First-principles data

When the reaction Co(CO)3* → Co(CO)2* + CO* on Si-terminated CoSi2(111) is calculated with RPBE//rev-vdW-DF2 (remark: no saddle, as the path falls straight to the products), the energy of the proposed path's top above the adsorbed reactant is 0.33 eV.